Simulation summary

| Crystal | Space group | Case | Theory | Remark | Result |
|---|---|---|---|---|---|
| 4H-carborundum | - | Mg replacing C (Mg_C), lattice site of multiplicity 2 and Wyckoff letter a, bonded to 4 Si, bond lengths averaging 1.89 Å | r2SCAN with HSE06 band edges | an unsure finite-size correction; the host's gap may be too narrow | transition level (+4/+3) above E_v 0.79 eV; transition level (+4/+3) below E_c 2.35 eV; triple donor level (+3/+2) above E_v 1.30 eV; triple donor level (+3/+2) below E_c 1.83 eV |
| zinc metal (Zn) | P6_3/mmc, no. 194 | coherent (10-12) twin boundary | RPBE on r2SCAN geometries | not checked against measurements | fault energy per unit area 149 mJ/m² |
| OH-terminated amorphous SiO2 (4.1 OH nm⁻²) | - | HfI4 adsorbed on a full inhibitor layer of acetic acid (bound by AcOH + OH* → C2H3O2* + H2O; 3.4 per nm²), A = 1.45 nm² per cell | transition-state theory on optB88-vdW//r2SCAN+rVV10 | not checked against measurements; one patch of a glass that a learned potential made; the slab has a lower form; with estimated vibrations | Arrhenius activation energy of molecular desorption at 250 °C 1.44 eV; base-10 logarithm of the rate constant for desorption of the intact molecule in s⁻¹ at 150 °C 0.5; base-10 logarithm of the rate constant for desorption of the intact molecule in s⁻¹ at 250 °C 3.8; base-10 logarithm of the rate constant for desorption of the intact molecule in s⁻¹ at 350 °C 6.0 |
| Pca2_1 Hf0.5Zr0.5O2 (001) slab in vacuum (6 cation layers) | - | NH3 coverage of 1 per 26 Å² on each side, polar axis along [001], Hf and Zr on alternating planes, faces identified by the as-cut polarization | r2SCAN+rVV10 | not checked against measurements; the film left that phase as it relaxed, and what it became depends on the search | surface excess stress per side of the slab, parallel to the 5.04 Å cell axis (negative if compressive) -7.67 N/m; half the slab's total excess 2D stress perpendicular to the 5.04 Å lattice vector (tensile positive) -5.83 N/m; absolute excess shear stress per surface along the 5.04 Å lattice vector 0.34 N/m |